Ru2Pd2SbAs (space group #115) by optB88-vdW => volume 18.0 Å³ per atom
CsLaTe2 (space group #194), neutral Te vacancy defect (Vac_Te), cell size N_atoms = 32 by HSE06 (remark: doubtful: the moment doesn't fit the electron count, so bands are partly filled on this k-mesh) => computed widest gap near the Fermi level 1.307 eV, computed gap between filled and empty levels 0.000 eV, net spin moment of the cell 1.5 μB, largest spin moment on one atom 0.095 μB
(11-20)-oriented Cd4HgS4Se surface (space group #160), film 6.2 angstroms in thickness by r²SCAN => ionization potential 5.97 eV
(110)-oriented InSn surface (space group #141), film 3.4 angstroms in thickness by HSE06 => computed band gap 0.00 eV [measured: bulk InSn (phase not stated): band gap 0 eV (a metal, no gap)]
FrSnAs (space group #186) by PET-MAD-S 1.6+D3(BJ) (machine-learned potential) => lowest optical phonon at the zone centre (negative if imaginary) 27.97 cm⁻¹
Mg5Zn (space group #47), Ag dopant on a Zn site (Ag_Zn), 1-in-12 replacement by GGA-PBEsol => density of states within about 0.4 eV of the Fermi level 0.395 states/eV per atom
Ti4CrN5 (space group #139) by MACE-MPA-0 (machine-learned potential) (remark: not the ground state) => bulk modulus 242 GPa
W2Cr, (101) film, about 12 Å thick ({310} on the underlying cubic axes), with Mn for the outermost W by GGA-PBEsol (remark: doubtful) => work function 4.26 eV
(010)-oriented Pd5Se surface (space group #12), film 4.3 angstroms in thickness by r²SCAN => work function 4.89 eV
BaYIn2 (space group #123), neutral Ba vacancy defect (Vac_Ba), cell size N_atoms = 32 by HISS => density of states within about 0.4 eV of the Fermi level 0.503 states/eV per atom
(001)-oriented Ti4MnSe8 surface (space group #216), film 10.4 angstroms in thickness by r²SCAN => density of states within about 0.2 eV of the Fermi level 0.334 states/eV per atom, spin polarisation near the Fermi level 89.21 %, largest spin moment on one atom 4.375 μB
Y5Co2Si (space group Fmmm), La substituting for Y (5-fold site), 1 in 20 by GGA-PBEsol => density of states within about 0.4 eV of the Fermi level 0.999 states/eV per atom
Y2Ni4GeSb3 (space group #115), As dopant on a Sb site (As_Sb) (4-fold site), 1-in-12 replacement by HSE06 => density of states within about 0.4 eV of the Fermi level 0.351 states/eV per atom
Cs2AgCuBr3Cl3 (space group #42) by SevenNet-l3i5 (machine-learned potential) => bulk modulus 14 GPa
W2Rh3Co3 (space group #187), neutral W vacancy defect (Vac_W) (site 2 of 2), cell size N_atoms = 24 by r²SCAN => mean outward shift of the defect site's first shell of neighbours -0.032 Å, largest shift of a host atom 0.068 Å
Hf6O (space group #148), vanadium dopant on a Hf site, 1-in-24 replacement by r²SCAN => lattice constant a 5.522 Å, lattice constant c 15.21 Å, mean distance from the doped site to its nearest neighbour 2.136 Å, change in volume per atom -1.456 %